crystal  functional  log10 Vt shift (mV)
lone Zr in HfO2, 2 nm on 1.3 nm of SiO2  HSE06 trap levels in multiphonon rate equations with Poisson's equation  -0.815